With WC, we obtain for rhombohedral Ga5PAs4(11-20) surface (space group R3m, no. 160) (6.0-Å-thick slab) an electron affinity of 4.8 eV.
With HSEsol, we obtain for trigonal Cd2SeTe(11-20) surface (space group P3m1, no. 156) (8.8-Å-thick slab) an electron affinity of 3.8 eV.
Calculations on the (100) surface of Ga2AlSbAs2 (space group I-4m2) (8.2 Å film) with r2SCAN+D3(BJ) yield an electron affinity of 4.0 eV.
Calculations on orthorhombic AgAuTe(100) surface (space group Cmcm, no. 63) (4.4-Å-thick slab) with PBEsol+D3(BJ) yield an electron affinity of 3.1 eV.
With RPBE+D3, we obtain for a neutral vacant As site (VAs) in a sheet of BAs (periodic cell with 32 atoms) an electron affinity of 4.5 eV.
With DFT (PBEsol), we obtain for rhombohedral InAlAsSb(11-20) surface (space group R3m, no. 160) (8.7-Å-thick slab) an electron affinity of 4.1 eV.
Calculations on a two-dimensional structure of monoclinic Hf2ZrSe6 (space group C2/m, no. 12) (2-layer stack) with r2SCAN+D3(BJ)-ATM yield an electron affinity of 5.1 eV.
With DFT (r2SCAN), we obtain for the (110) surface of rock-salt BaSe (space group Fm-3m) (18.9 Å film) an electron affinity of 2.1 eV. In experiments on BaSe (cubic, Fm-3m), the electron affinity is 0.95 eV (298 K).
With PBE+D3(BJ), we obtain for the (001) surface of rutile SnO2 (space group P42/mnm) (9.7 Å film) an electron affinity of 6.0 eV. Experimentally, SnO2 (P42/mnm) has an electron affinity of 4.5 eV.
Calculations on the (11-20) surface of In4NP3 (space group R3m) (8.1 Å film) with DFT (PBE) yield an electron affinity of 4.5 eV.
Calculations on a two-dimensional structure of orthorhombic Ge2PBr (space group Pmn21, no. 31) (1L) with DFT (LDA) yield an electron affinity of 4.6 eV.
With DFT (PBEsol), we obtain for δ-CsPbI3(010) surface (7.1-Å-thick slab) an electron affinity of 3.4 eV.
Calculations on rhombohedral LaAlO3(11-20) surface (10.7-Å-thick slab) with DFT (PBEsol) yield an electron affinity of 2.6 eV.
With rSCAN, we obtain for B1 AlN(001) surface (6.1-Å-thick slab) an electron affinity of 1.4 eV. Experiment gives AlN (wurtzite, P63mc) an electron affinity of 1.9 eV (298 K).
Calculations on a two-dimensional structure of rhombohedral GeSb2Se2Te2 (space group R3m, no. 160) (1L) with rVV10 (remark: doubtful) yield an electron affinity of 5.5 eV.
With DFT (LDA), we obtain for orthorhombic Ga2SeS(100) surface (space group Pmn21, no. 31) (5.6-Å-thick slab) an electron affinity of 5.2 eV.